compound & symmetry & case & theory & result \\
\hline
Ta3FeRh2 & P4/mmm & on the lattice of Hf3FeRh2 & r2SCAN meta-GGA & lowest optical phonon at the zone centre (negative if imaginary) 36.79 cm⁻¹ \\
titanium niobium tantalum nitride TiNbTaN$_3$ & Cm & - & PET-OMAD-S (machine-learned potential) & volume 10.3 Å³ per atom \\